At the LDA level, TiO2:La,Cl (rutile, 1 La_Ti + 1 Cl_O in 8 f.u.) (most stable arrangement identified, unstressed, Imm2 (No. 44), ideal rutile frame with a ≤ b) (remark: not checked against measurements; undoped rutile TiO2 comes out much too soft; includes local shifts around the defects) shows a mean polar displacement of Ti along a of 0.101 Å, a mean polar displacement of Ti along b of 0.101 Å and a mean polar displacement of Ti along c of 0.000 Å. According to HSE06 on r²SCAN geometries, an O atom (bonded to 1 In and 3 Zn; 3.96 Å from the defect) at an O vacancy holding two H (charge 0; as two H on metals; the missing O was bonded to 1 Ga and 2 Zn; nearest metals Zn at 1.7 Å, Ga at 2.2 Å, Zn at 2.6 Å, Zn at 3.3 Å and Ga at 3.7 Å) in amorphous InGaZnO4 with a low mass density of 5.53 g cm⁻³ (remark: such values missed their lab check; a learned potential made the glass; includes a lasting rearrangement of the glass) has a quadrupole coupling C_Q of ¹⁷O of 1.94 MHz. According to transition-state theory on optB88-vdW//r²SCAN+rVV10, the reaction N-H* + MoO2Cl2 → N-MoO2Cl* + HCl at a full inhibitor layer of CF3C2H4SH (bound by CF3C2H4SH + NH2* → C3H4SF3* + NH3; 3.4 per nm²), less one molecule per cell, on a-Si3N4 with an areal density of 4.3 per nm² for NH2 and 4.3 per nm² for NH (surface cell area 1.16 nm², p = 10 Pa) (remark: not checked against measurements; its edge-sharing tetrahedra may be unusually reactive; one patch of a glass that a learned potential made; the reference layer relaxed to a lower form; the slab has a lower form; with estimated vibrations) has a Arrhenius activation energy of desorption of the gaseous product (400 °C) of 0.53 eV and a log10 of the rate constant of desorption of the gaseous product in s⁻¹ (400 °C) of 12.0. According to r²SCAN-D4//ωB97X-D3(BJ), the gas-phase dissociative electron attachment e⁻ + nPr → C2H5⁻ + CH2 (parent molecule: propyl radical) (remark: not checked against measurements) has a thermochemical threshold energy at 0 K of 4.37 eV. According to HSE06 on r²SCAN+rVV10 geometries, tetragonal (P42/nmc) Hf0.5Zr0.5O2 (clamped to the polar phase's (111) plane at -2% biaxial strain, in its own lowest orientation, one quasi-random Hf16Zr16O64 cell) (remark: the same calculation in r2SCAN+rVV10 missed its lab check; the tetragonal cell is distorted, and is tetragonal only on average) has an energy relative to the polar Pca21 film of 7.1 meV per formula unit. At the r²SCAN+rVV10 level, a Fe substitutional on Ge in cristobalite-like germanium diselenide (space group #122) shows a Bader charge of the Fe atom (defect charge +1) of 0.95 e, a Bader charge of the Fe atom (defect charge 0) of 0.99 e, a Bader charge of the Fe atom (defect charge -1) of 1.05 e and a Bader charge of the Fe atom (defect charge -2) of 0.91 e. At the r²SCAN+rVV10//rev-vdW-DF2 level, dissociation of adsorbed NbBr5 into NbBr4* and Br* on Si-terminated NbSi2(10-12) (remark: this method puts whole depositions too far uphill) shows a reaction energy (each species adsorbed separately) of -1.09 eV. At the r²SCAN+rVV10 level, a freestanding (011)-oriented Hf0.5Zr0.5O2 thin film 8 cation layers thick, cut from the ferroelectric orthorhombic Pca2_1 phase (polar axis c, Hf and Zr in alternate planes, at +1.5% biaxial strain, with 1 × (OH⁻ added on the positive face and H⁺ added on the negative face) per 39 Å² cell) (remark: not checked against measurements) shows an effective coordination number in cation layer 7 (counted from the polarization's positive face) of 6.7 and an effective coordination number in cation layer 8 (counted from the polarization's positive face) of 5.2. According to PBEsol, the band of the Ru-C stretch of CH bonded to two C and Ru (mixed with the Ru-N stretch of NH bonded to C and Ru; the lower in wavenumber of 2 such; one mode per cell) at the reacting site after the step aniline → NHPh* + H* (aniline dissociates at a bond to H) on bare Ru(0001) surface (1.0 nm² per periodic cell) (remark: not checked against measurements; the product may have lower forms) has an infrared intensity (per cell, field normal to the surface) of 3.5 km/mol. According to r²SCAN+rVV10, wurtzite Al0.75Sc0.25N doped with 8.33% Y on the cation sites (unstressed, disorder represented by a single Al32Sc12Y4N48 quasirandom cell) has an effective coordination number of Al of 4.0, a mean bond length of Al of 1.910 Å, an effective coordination number of Y of 4.1, a mean bond length of Y of 2.205 Å, an effective coordination number of Sc of 4.0 and a mean bond length of Sc of 2.085 Å. At the ωB97M-V//ωB97X-D3(BJ) level, the gas-phase dissociation BH2Me⁺ → BH2 + CH3⁺ (remark: not checked against measurements) shows a dissociation energy at 0 K of 3.49 eV. At the ωB97M-V//ωB97X-D3(BJ) level, the gas-phase dissociation In(CH2tBu)Cl2⁺ → InCl2 + CH2tBu⁺ (rearranged) (remark: not checked against measurements; the ion is at best metastable) shows a dissociation energy at 0 K of -0.10 eV. According to r²SCAN+rVV10//rev-vdW-DF2, OSiO surface species on a TaSi2(10-12) slab with silicon termination (remark: the same calculation in rev-vdW-DF2 missed its lab check) has a formation energy (against H2O(g), SiH4(g) and H2(g)) of -2.45 eV. According to HSE06-D3//r²SCAN+rVV10, HNMe2 adsorbed on α-cristobalite SiO2(101) with 4.9 F per nm² (molecular adsorption, coverage 0.61 nm⁻²) (remark: not checked against measurements) has an adsorption energy (negative if bound) of -0.63 eV. According to r²SCAN+rVV10, a substrate-free ZrO2 film 5 cation layers thick, cut parallel to the (-111) plane of the monoclinic P21/c crystal (zero adsorbate coverage) (remark: not checked against measurements) has a surface stress along the cell's 6.76 Å edge (positive if tensile) of 3.60 N/m, a surface stress perpendicular to the cell's 6.76 Å edge (positive if tensile) of 2.16 N/m and a magnitude of the shear surface stress along the cell's 6.76 Å edge of 0.15 N/m. At the r²SCAN on r²SCAN+rVV10 geometries level, a surface Mo atom (bonded to 10 Mo, and to O of the adsorbate; 0.2 Å above the adsorbate-free surface's top heavy atom) beside intact adsorbed benzaldehyde on pristine Mo(110) (surface coverage 0.89 nm⁻²) shows a Bader charge of Mo (ground state) of 0.41 e and a Bader charge of Mo (with the core hole, counting its charge) of -0.03 e. At the DD-r²SCAN level, O migration by the interstitial mechanism in diamond cubic Si (space group Fd-3m) (path: the lowest for long-range travel, charge 0) (remark: the same calculation in r2SCAN missed its lab check) shows a migration volume (positive if pressure raises the barrier) of -7.0 Å³, a slope of the migration barrier with tensile biaxial strain in the (001) plane (minimum over orientations) of 29 meV/%, a slope of the migration barrier with tensile biaxial strain in the (001) plane (maximum over orientations) of 106 meV/%, a slope of the migration barrier with tensile strain under uniaxial stress along [110] (minimum over orientations) of 13 meV/% and a slope of the migration barrier with tensile strain under uniaxial stress along [110] (maximum over orientations) of 69 meV/%. At the r²SCAN molecular dynamics level, one impact of a neutral 6.8 eV Xe atom on bare Pt(111) surface (polar angle of incidence 45°, impact parameters of 1.08 Å and 1.87 Å with respect to two first-layer Pt atoms, surface temperature 0 K, evaluated when the force on the projectile peaks) (remark: one trajectory, not a mean) shows a force on the projectile of 9.3 eV/Å, a distance from the projectile to the nearest Pt atom of 2.23 Å, a depth of the projectile (below the host's highest atom, negative above it) of -1.79 Å and a kinetic energy of the projectile of 3.04 eV. According to r²SCAN-D4//ωB97X-D3(BJ), the gas-phase dissociative ionization e⁻ + AlCl2(NEtMe) → AlCl(NEtMe)⁺ (rearranged) + Cl + 2 e⁻ (remark: not checked against measurements) has a thermochemical threshold energy at 0 K of 11.66 eV. At the binary-encounter-Bethe (BEB) theory on Hartree-Fock orbitals with an ωB97M-V threshold level, gaseous GaCl3(C2H4) (name: trichloro(ethylene)gallium) (remark: not checked against measurements) shows a total electron-impact ionization cross section at 100 eV of 15.8 Å², a total electron-impact ionization cross section at 200 eV of 12.6 Å², a total electron-impact ionization cross section at 500 eV of 7.49 Å² and a total electron-impact ionization cross section at 1000 eV of 4.60 Å². At the r²SCAN+rVV10 level, wurtzite AlN with Si on 8.33% of the cation sites and C on 8.33% of the anion sites (stress-free, one quasi-random Al44Si4C4N44 cell, single domain) (remark: not checked against measurements) shows an elastic constant C11 of 412 GPa, an elastic constant C12 of 139 GPa, an elastic constant C13 of 106 GPa, an elastic constant C33 of 383 GPa and an elastic constant C44 of 124 GPa. According to PBE0-D3(BJ)/SMD//B3LYP-D4 with no outer waters, the aqueous conversion of [NbO(C2H4NO2)(OH)3]⁻ (distorted octahedral, singlet, ligand bound by 1 amine N and 1 carboxyl O) to [NbO2(C2H4NO2)(OH)]⁻ (trigonal bipyramidal, singlet, ligand bound by 1 amine N and 1 carboxyl O) (balanced by liquid water; ligand, in any protonation state: glycinate) (remark: not checked against measurements) has a standard Gibbs energy change at 25 °C of 5.7 kJ/mol. According to DD-RSH-CAM, interstitial Cr in cubic Sc2O3 (space group Ia-3) (remark: a lower state may be missing; a further charge may be stable; this method missed its lab check) has a lowest stable charge of 0.00 e. According to RPBE//rev-vdW-DF2, SiCl4 on Ni-terminated δ-Ni2Si(100), axes b < a < c (remark: the same calculation in rev-vdW-DF2 missed its lab check) has an adsorption energy (negative if bound) of 0.09 eV and a formation energy (against HCl(g), SiH4(g) and H2(g)) of -2.66 eV. According to PBE0-D3(BJ), gaseous Cr(iPr-amd)3 (iPr-amd: N,N'-diisopropylacetamidinato) has a shortest Cr-N distance (centre to ligand) of 2.040 Å, a longest Cr-N distance (centre to ligand) of 2.077 Å, an intrinsic atomic orbital charge on the central Cr of 1.34 e and a Bader charge on the central Cr of 1.78 e. At the LAK on r²SCAN geometries level, an O atom (neighbours Ga at 1.84 Å (which has 4 O), Ga at 1.84 Å (3 O), Zn at 2.09 Å (5 O); 2.59 Å from the defect) at an O vacancy (charge +1; the missing O was bonded to 1 In, 1 Ga and 2 Zn; nearest metals Ga at 1.6 Å, Zn at 1.8 Å, In at 2.6 Å, Zn at 2.8 Å and Ga at 3.4 Å) in amorphous 1:3:2 indium-gallium-zinc oxide (remark: not checked against measurements; a learned potential made the glass; this form is never the stable one in HSE06) shows an isotropic ¹⁷O hyperfine coupling of -34.8 MHz, a principal ¹⁷O hyperfine value (smallest in size) of -23.1 MHz, a principal ¹⁷O hyperfine value (middle in size) of -23.2 MHz and a principal ¹⁷O hyperfine value (largest in size) of -58.2 MHz. At the HSE06 at r²SCAN's lattice level, a C interstitial complexed with a C interstitial in 4H-silicon carbide (4H polytype, charge 0, Cs symmetry, local vibrational mode: the 3rd highest of 7, mainly a stretch of C-C) shows a harmonic wavenumber of 1349 cm-1. At the PBEsol + non-self-consistent spin-orbit coupling on rescaled r²SCAN geometries level, elemental silver (Ag) (space group #225) (remark: not checked against measurements) shows a bulk ballistic conductance per area at 300 K (along [110]) of 0.925 ×10¹⁵ S/m². At the LAK on r²SCAN geometries level, arsenic-doped 4H-SiC (P6_3mc) with [As_C] = 7.6×10²⁰ cm⁻³ (1.56% of that sublattice) (dopants: neutral and periodic, site: hexagonal, neighbors: 4 Si, lattice: undoped r2SCAN, site symmetry: 3m, SOC: off) (remark: the same calculation in HSE06 missed its lab check; another form is close in energy, and other methods may prefer it) shows an optical effective mass along c (undoped host with as many electrons in rigid bands) of 0.566 m_e and an optical effective mass perpendicular to c (undoped host with as many electrons in rigid bands) of 0.388 m_e. At the ωB97M-V//ωB97X-D3(BJ) level, Ru(CO)2(NH3)⁺ → Ru(CO)(NH3)⁺ + CO (gas phase) (remark: not checked against measurements; unsure, as CCSD(T) disagrees; a ground state's spin is unsure) shows a dissociation energy at 0 K of 1.82 eV. At the ωB97X-D3(BJ) level, gaseous Nb(NtBu)Br⁺ (doublet, cation of: bromo(tert-butylimido)niobium) shows a Hirshfeld charge on the Nb atom of 1.00 e, a Hirshfeld charge on the tert-butylimido ligand of 0.04 e, a Hirshfeld charge on the Br atom of -0.04 e, a Hirshfeld spin population on the Nb atom of 1.03, a Hirshfeld spin population on the tert-butylimido ligand of -0.05 and a Hirshfeld spin population on the Br atom of 0.02. At the r²SCAN+rVV10 level, the reaction MoCl5 → MoCl4* + Cl* at a full inhibitor layer of aniline (bound by aniline → C6H6N* + H*; 2.7 per nm²) on bare NiSi(010), in the setting Pnma, whose b is the shortest axis (1.13 nm² cell) (remark: not checked against measurements; the slab has a lower form) shows a reaction energy (from the separated reactants to the adsorbed products) of -2.68 eV.